Calculated properties

crystal, space group, theory, remark, E_f [eV atom⁻¹]
AlAu₂LiZn, No. 156, r2SCAN, -, -0.43
La₄Lu₂O₉, No. 164, HSE06, -, -3.50
BaRhZn₂, No. 160, SCAN, doubtful: it includes the strain energy of another functional's geometry, -0.38
CdCu₂S₂SiTe₂, No. 5, MACE-MPA-0 (machine-learned potential), -, -0.32